First-principles data

At the EAM (force field) level, Ti₂Ni₅ in R3̄m, No. 166 (remark: without LO-TO splitting) shows a highest zone-center phonon frequency of 300 cm⁻¹.
According to r2SCAN, UAsTe in P4/nmm, No. 129 (+1.5% biaxial strain in the (001) plane) (remark: doubtful) has a lowest optical phonon at the zone centre (negative if imaginary) of 50.03 cm⁻¹.
According to vdW-DF3-opt1, Nb2Ag in I4/mmm has a density of states within about 0.2 eV of the Fermi level of 0.706 states/eV per atom and a mean Fermi velocity of 5.295 10⁵ m/s.
At the PBEsol level, O3-sodium cobalt oxide in R3̄m, No. 166 (+0.5% uniaxial strain along [1-100]) (remark: doubtful) shows a static dielectric constant of 11.
According to rev-vdW-DF2, GeC in Imm2 (on the lattice of SiC) has a density of states within about 0.2 eV of the Fermi level of 0.167 states/eV per atom.
According to PET-OMAD-S (machine-learned potential), Sc₃Rh₂Pt in P4/mmm, No. 123 has a shear modulus (Hill average) of 39.28 GPa, a Young's modulus (Hill average) of 107.7 GPa, an elastic constant C11 of 174.5 GPa, an elastic constant C12 of 117.6 GPa, an elastic constant C13 of 128.2 GPa and an elastic constant C33 of 159.4 GPa.
According to r2SCAN, half-Heusler TiPtSn in F-43m has a shear modulus (Hill average) of 63.06 GPa, a Young's modulus (Hill average) of 166.1 GPa, an elastic constant C11 of 219.6 GPa, an elastic constant C12 of 116.9 GPa and an elastic constant C44 of 72.35 GPa.
At the PBEsol level, SnGeS₄ in P4̄2c, No. 112 shows a mean electron effective mass of 0.23 electron masses.